formula, system, theory, remark, result
P at the Σ7 (321)[-111] symmetric tilt grain boundary in fcc Rh, one solute atom per 0.81 nm², r²SCAN, only its sign was checked against measurements; the host has moments that may be an artifact, "Rice-Wang change in work of separation per solute atom, solute at its most stable site on either fracture surface (negative if embrittling) -0.87 eV; ΔW_sep per unit area with the solute on its preferred fracture surface, at the most stable site -0.17 J/m2"
organosilicate glass (SiCOH) with two methyl groups to three Si (modelled as Si27C18O45H54), "one H2O molecule, at one cell's bottleneck, centred 1.61 Å from the nearest atom of the undisturbed glass, closest contact H to O 2.07 Å", rev-vdW-DF2 on r2SCAN+rVV10 geometries, not checked against measurements; the glass is a bond-switching model; a lower path may be missing, "ETS − E_gas for permeation (TS: highest point of the easiest path through the glass, gas: free-gas reference state) -0.06 eV; energy barrier for diffusion along the easiest path through the glass (highest point minus lowest-energy site) 0.33 eV"
otherwise H-covered 4H-SiC(000-1) with bilayer steps, "reaction SiCl4(g) → SiCl3* + Cl* (dissociative adsorption) at two neighbouring atoms of a step's edge (bare Si and bare Si), 2.62 nm² cell", r2SCAN+rVV10, this method missed its lab check on barriers; a spin crossing wasn't calculated; its electronic state is in doubt, "surface reaction barrier from the adsorbed reactant, E_act 0.49 eV; reverse activation energy 3.13 eV; max(Ej − Ei) over all states i and later states j of the reaction path 0.49 eV"
t-HfO₂:Sc (P42/nmc) with 6.25% Sc on the cation sublattice and 1.56% charge-compensating V_O on the O sublattice, "clamped to the polar phase's (001) plane at 0% biaxial strain, in its own lowest orientation, one quasi-random Hf30Sc2O63 cell", HSE06 on r2SCAN+rVV10 geometries, "not checked against measurements; the tetragonal cell is distorted, and is tetragonal only on average", calculated VBM–CBM gap (counting any defect levels) 5.68 eV
InGaZnO₄ glass, "one H2 molecule, at one cell's lowest site, centred 2.06 Å from the nearest atom of the undisturbed glass, closest contact H to O 2.04 Å", r2SCAN on r2SCAN+rVV10 geometries, "not checked against measurements; a learned potential made the glass; for the intact gas, which may also react with the glass", incorporation energy relative to the isolated gas species (negative if bound) 0.32 eV
surface reaction CH₂C(O)CH₂O_ads → CH₂C(CH₂)O_ads + O_ads on single-crystal Cu(111), -, harmonic transition-state theory on rev-vdW-DF2, this method missed its lab check on barriers, "log10 of the rate constant of the forward reaction in s⁻¹ at 200 °C 2.8; log10 of the rate constant of the forward reaction in s⁻¹ at 300 °C 4.6; log10 of the rate constant of the forward reaction in s⁻¹ at 400 °C 5.9; log10 of the reverse rate constant in s⁻¹ at 300 °C, per site at unit coverages 6.5"
gas-phase reaction AuBr → Au + Br, -, ωB97M(2)//PBE0-D3(BJ), not checked against measurements, BDE at 298 K 256.7 kJ mol⁻¹
aqueous [Cu(C2O4)(OH)(H2O)2]⁻, "square pyramidal, doublet, ligand bound by 2 carboxyl O; ligand, in any protonation state: oxalate", ωB97M-V/SMD//B3LYP-D4 with no outer waters, -, IAO charge on Cu 1.41 e; intrinsic atomic orbital charge on the oxalate ligand -1.73 e; average intrinsic atomic orbital (IAO) charge per coordinated water molecule 0.06 e; OH ligand charge (IAO) -0.79 e; IAO partial charge of the most positively charged hydrogen atom 0.434 e; Cu spin population 0.74
the gas-phase dissociative ionization e⁻ + BCl2(O2CH) → BCl2⁺ + O2CH + 2 e⁻, -, CCSD(T)//ωB97X-D3(BJ), not checked against measurements, thermodynamic energy threshold E_thr at 0 K 13.05 eV
an extra Pb atom in hydrogenated amorphous silicon carbonitride (SiCN:H) with 39% H, mean over cells' lowest sites, r²SCAN, not checked against measurements; the glass is a bond-switching model, transition level ε(0/+2) measured from the VBM 0.94 eV
OH-terminated amorphous SiO₂ (4.1 OH nm⁻²), "reaction OH* + nPrCOOH → C4H7O2* + H2O (nPrCOOH = butanoic acid), 1.45 nm² cell, gas at 10 Pa", transition-state theory on ωB97M-V//r2SCAN+rVV10, r2SCAN+rVV10 missed its lab check on sticking probabilities; one patch of a glass that a learned potential made; the slab has a lower form, "Arrhenius parameter Ea for the rate constant from the adsorbed state at 250 °C 1.09 eV; decadic logarithm of the rate coefficient in s⁻¹ for reaction out of the adsorbed state at 250 °C 2.1; lg(k_rev/s⁻¹), T = 250 °C 6.9; log10 of the reaction probability per impingement at T = 250 °C -4.8"
SiBr₂Cl(ads) → SiBrCl(ads) + Br(ads) on hexagonal MoSi₂(101̄1) (Si termination), -, harmonic transition-state theory on r2SCAN+rVV10//rev-vdW-DF2, the same calculation in rev-vdW-DF2 missed its lab check on barriers; the surface itself rearranges, "log10 of the rate constant of the forward reaction in s⁻¹ at 200 °C 11.0; log10 of the rate constant of the forward reaction in s⁻¹ at 300 °C 11.3; log10 of the rate constant of the forward reaction in s⁻¹ at 400 °C 11.5; log10 of the reverse rate constant in s⁻¹ at 300 °C, per site at unit coverages 2.7"
missing oxygen atom in amorphous Ga-Zn oxide with an Ga-to-Zn atomic ratio of 1:5, mean over samples, HSE06 (relaxed in HSE06), a learned potential made the glass; not checked against measurements; the RPA puts such levels lower in energy, "E_CBM − ε(+2/0), each charge state in its own ground-state site 0.07 eV"
the gas-phase dissociative ionization e⁻ + c-C3F6O → C3F5O (SMILES FC(F)(F)[C]1OC1(F)F) + F⁺ + 2 e⁻, parent molecule: hexafluoropropylene oxide, B2GP-PLYP-D3(BJ)//ωB97X-D3(BJ), this method's mean absolute error is over its lab check's limit, thermodynamic energy threshold E_thr at 0 K 22.31 eV
Cl/AlN(101̄0) with 6.5 Cl atoms nm⁻² adsorbed on the originally clean surface, 0.93 nm² cell, r2SCAN+rVV10, "a rebuilt layer, which a real surface needn't reach", "vacuum level offset between the modified and unmodified surfaces (modified minus unmodified), referenced to the bulk-like region of the slab 1.64 eV"
bare Mo(110) surface, "reaction Hf(NMe2)4 → Hf(NMe2)3* + NMe2* (Hf(NMe2)4 = tetrakis(dimethylamido)hafnium) at a full inhibitor layer of acetylacetone (enol) (bound by Hacac → C5H7O2* + ½ H2; 3.3 per nm²), less one molecule per cell,, 1.54 nm² cell", r2SCAN+rVV10, not checked against measurements, reaction energy from the separated reactants to the adsorbed products -0.81 eV
A-lanthanum(III) oxide, "C interstitial (Cᵢ), with the pure elements as reservoirs", r2SCAN with HSE06 band edges, a lower state may be missing; not checked against measurements, formation energy with the Fermi level at midgap 3.56 eV; most stable charge state with the Fermi level at midgap 4 e
CHOH(ads) on O-precovered Ru(0001) with an O areal density of 3.9 × 10^14 cm⁻², 1.02 nm² cell, rev-vdW-DF2, -, "shortest C-Ru distance (adsorbate C, surface Ru) 2.05 Å; shortest O-Ru distance (adsorbate O, surface Ru) 2.23 Å; C–H bond length in the adsorbate 1.10 Å; C–O bond length in the adsorbate 1.46 Å; O–H bond length in the adsorbate 0.98 Å"
pristine C54-TiSi₂(001), "MoCl5 adsorbed on a full inhibitor layer of butylphosphonic acid (bound by BuPO3H2 → PC4H10O3* + H*; 3.8 per nm²), 1.57 nm² cell", rev-vdW-DF2//r2SCAN+rVV10, "not checked against measurements; includes a rearrangement of the surface; the adsorbed precursor is ionized, so this holds only at about one per cell; the slab has a lower form", "adsorption energy of the intact molecule, negative when bound -1.55 eV"
CH₃CH(CH₃)NCCHN/CoAl(110) with mixed Al/Co termination, -, RPBE//rev-vdW-DF2, the same calculation in rev-vdW-DF2 missed its lab check, "formation energy relative to CH₄(g), NH₃(g) and H₂(g) 6.75 eV"
"monoclinic HfO₂ (P21/c) with La on 6.25% of its metal sites, 1.56% of its O sites vacant as charge compensation and an extra 3.12% vacant without it", "stress-free, one quasi-random Hf30La2O61 cell", r²SCAN, not checked against measurements, "⟨ε^S⟩, static relative permittivity 19.0; ε∞ (mean) 5.04; lowest principal static dielectric constant at constant strain 15.7; median principal value of the static relative permittivity tensor, constant strain 19.6; largest principal static εr at constant strain 21.6"
gas-phase reaction TiCp(OMe)3 + NH3 → TiCp(NH2)(OMe)2 + MeOH, -, ωB97M(2)//PBE0-D3(BJ), not checked against measurements, ΔrH(298 K) 63.9 kJ mol⁻¹
gaseous diethyl ether (Et2O), "C atom (bonded to 2 H, O and C; one of 2 alike), isolated molecule", HSE06 ΔSCF on r2SCAN+rVV10 geometries, -, "C 1s binding energy (referenced to the vacuum level, calibrated to one measured line) 292.03 eV; ΔBE(C 1s) vs. gas-phase CH₄ (reference C bonded to 4 H) 1.19 eV"
the aqueous cleavage of the Si-O bond of SiF3-OSi(OH)3 (a cluster model of SiO2) by water, "3 further explicit waters, in pure water, associative path", ωB97M-V/SMD//B3LYP-D4, this method missed its lab check, "G(reactant complex) − G(separated reactants) at 25 °C 8.1 kJ mol⁻¹; ΔG‡(TS1) vs. separated reactants (Si–O formation, 25 °C) 19.1 kJ mol⁻¹; Gibbs free energy at 25 °C of adduct intermediate Int1 referenced to the infinitely separated reactants 7.0 kJ mol⁻¹; Gibbs free energy of the second intermediate (adduct) relative to the separated reactants at 25 °C 7.0 kJ mol⁻¹; G(TS3, H transfer) − G(isolated reactants) at 25 °C 27.2 kJ mol⁻¹; ΔG(INT3, adduct) vs. separated reactants at 25 °C 24.6 kJ mol⁻¹"